Simulation summary

cubic AlV$_3$ in #223; DFT-PBEsol; density of states within about 0.4 eV of the Fermi level: 1.470 states/eV per atom; spin polarisation near the Fermi level: -3.87 %; largest spin moment on one atom: 0.180 μB
cubic Cl$_6$Cs$_2$NaU in #225; BLYP+U (remark: doubtful: the run may have ended in a false, metastable or unconverged electronic or spin state); largest spin moment on one atom: 2.959 μB
orthorhombic CaMo$_2$O$_4$ in #63, neutral interstitial O, 42 atoms per supercell; DFT-HSE06; density of states within about 0.4 eV of the Fermi level: 0.145 states/eV per atom
CdSb6S8I4 in P-1, neutral S interstitial, 38-atom cell; DFT-PBEsol; largest shift of a host atom: 1.176 Å
tetragonal La$_2$S$_2$ScTe$_2$ in #139; DFT-PBEsol; density of states within about 0.2 eV of the Fermi level: 0.603 states/eV per atom
orthorhombic Ag$_3$F$_2$Se in #71, neutral Se vacancy, vs. pure elements, 30 atoms/cell; DFT-PBEsol; formation energy: 0.68 eV
tetragonal CoCuRuTi$_3$ in #99, W incorporated on the Ti sublattice (next to 4 Co, 4 Ru and 6 Ti), 1 out of 12; DFT-PBEsol; substitution energy: 1.62 eV
tetragonal CdSSe$_4$Zn$_4$ in #119, (100) surface, thickness t = 8.0 Å; HSE12; calculated band gap: 2.93 eV
monoclinic BiBrClO$_4$SbSr$_2$ in #6; DFT-r2SCAN; calculated band gap: 3.84 eV
monoclinic Cu$_2$InPd$_8$ in #12, (001) surface, thickness t = 11.8 Å; r2SCAN+rVV10; density of states within about 0.2 eV of the Fermi level: 0.829 states/eV per atom
monoclinic FeNiSe$_4$ in #12, isolated sheet, 1-layer-thick film; rMS-RPBEl (remark: doubtful: it includes the strain energy of another functional's geometry); formation energy: -0.21 eV per atom
Pd8AuIn2 in C2/m, (100) surface, 13.4 Å film; vdW-DF-cx; density of states within about 0.2 eV of the Fermi level: 0.556 states/eV per atom